Al$_2$GaHf (I4/mmm), Ga$_{\mathrm{Al}}^{0}$ defect, 36-atom supercell; HSE; density of states within about 0.4 eV of the Fermi level: 0.242 states/eV per atom
Al$_2$Co$_8$MoNb (P3m1); v2-sregTM; density of states within about 0.4 eV of the Fermi level: 1.155 states/eV per atom; spin polarisation near the Fermi level: -35.06 %; largest spin moment on one atom: 1.611 μB
MoSi2-type AlAu$_2$, Ge$_{\mathrm{Al}}$ defect, on 1 of 16 sublattice sites; rev-vdW-DF2; density of states within about 0.4 eV of the Fermi level: 0.249 states/eV per atom
pyrochlore Ir$_2$O$_7$Y$_2$; r2SCAN-L; density of states within about 0.4 eV of the Fermi level: 0.460 states/eV per atom
Al$_5$CuTi (R3m), Cu$_{\mathrm{Al}}^{0}$ defect (site 1 of 5), 28-atom supercell; LDA; density of states within about 0.4 eV of the Fermi level: 0.555 states/eV per atom
BaZn$_5$ (Cmcm), Ca$_{\mathrm{Ba}}$ defect, on 1 of 4 sublattice sites; r²SCAN; density of states within about 0.4 eV of the Fermi level: 0.368 states/eV per atom
Cu$_2$PtRh (P4/mmm), Vac$_{\mathrm{Rh}}^{0}$ defect, 32-atom supercell; HSE12s; density of states within about 0.4 eV of the Fermi level: 0.722 states/eV per atom
AlCu$_3$Ti$_4$ (P4mm), Nb$_{\mathrm{Ti}}$ defect (site 2 of 4), on 1 of 16 sublattice sites; HSE; density of states within about 0.4 eV of the Fermi level: 0.353 states/eV per atom
Sc4AuSeS2 (P2/m); AM05; density of states within about 0.4 eV of the Fermi level: 0.589 states/eV per atom
LaPd$_4$Sr$_3$ (P4/mmm); GGA-PBEsol; density of states within about 0.4 eV of the Fermi level: 0.379 states/eV per atom
Al$_2$AsIn$_4$N$_5$ (Cm), Vac$_{\mathrm{Al}}^{0}$ defect (4-fold site), 36-atom supercell; GGA-PBEsol; density of states within about 0.4 eV of the Fermi level: 0.164 states/eV per atom
CoFe$_6$ (R$\bar{3}$m), Vac$_{\mathrm{Fe}}^{0}$ defect (next to 8 Fe), 28-atom supercell; r²SCAN; density of states within about 0.4 eV of the Fermi level: 0.543 states/eV per atom; spin polarisation near the Fermi level: -45.76 %; net spin moment of the cell: 67.04 μB; largest spin moment on one atom: 2.842 μB
B$_2$LaOs$_2$ (Fddd); GGA-PBEsol; density of states within about 0.4 eV of the Fermi level: 0.447 states/eV per atom
HfSi$_2$TaW$_2$ (Fmm2), Ta$_{\mathrm{W}}^{0}$ defect, 36-atom supercell; GGA-PBEsol; density of states within about 0.4 eV of the Fermi level: 0.653 states/eV per atom
Y2Sc2Sb3Te (Cmmm); LDA; density of states within about 0.4 eV of the Fermi level: 0.383 states/eV per atom
As$_2$PTe$_3$Y$_6$ (P$\bar{1}$); r2SCAN+SOC; density of states within about 0.4 eV of the Fermi level: 0.342 states/eV per atom
IrMo$_3$ (Pm$\bar{3}$n); SG4; density of states within about 0.4 eV of the Fermi level: 1.070 states/eV per atom
AlPd$_2$ (Pnma); HSE; density of states within about 0.4 eV of the Fermi level: 0.286 states/eV per atom
CCoLa$_2$Pd (P4/mmm), Zn$_{\mathrm{Pd}}$ defect, on 1 of 6 sublattice sites; AM05; density of states within about 0.4 eV of the Fermi level: 0.587 states/eV per atom
Hf$_3$NZr$_6$ (Cmc2$_1$), C$_{\mathrm{N}}$ defect, on 1 of 4 sublattice sites; r²SCAN; density of states within about 0.4 eV of the Fermi level: 0.745 states/eV per atom
B2 AlRu (Pm$\bar{3}$m); rVV10; density of states within about 0.4 eV of the Fermi level: 0.763 states/eV per atom
Ni3C (R-3c), O substituting for C, 1 in 8; r2SCAN+rVV10; density of states within about 0.4 eV of the Fermi level: 0.612 states/eV per atom
CoIn$_6$ (P4/mmm), Ga$_{\mathrm{In}}$ defect (site 1 of 3), on 1 of 24 sublattice sites; LDA (VWN); density of states within about 0.4 eV of the Fermi level: 0.615 states/eV per atom
cubic BaNbO$_3$, Al$_{\mathrm{Nb}}$ defect, on 1 of 7 sublattice sites; HSE; density of states within about 0.4 eV of the Fermi level: 0.157 states/eV per atom